When the (10-10) La2BaSe3 surface in P-3m1, #164 (15.0 Å thin film) is calculated with HSE12, the calculated bandgap energy is 0.00 eV.
We ran HSE12 on the (010) InNi2Te surface in Pbcm, #57 (10.2 Å thin film) and found that its calculated bandgap energy is 0.00 eV.
We ran MGGAC on Nb3ZnMgIn in I4/mmm and found that its calculated bandgap energy is 0.00 eV.
When Mo2WTa2S10 in Cm, #8 is calculated with HSE06+D3(BJ), the calculated bandgap energy is 0.00 eV.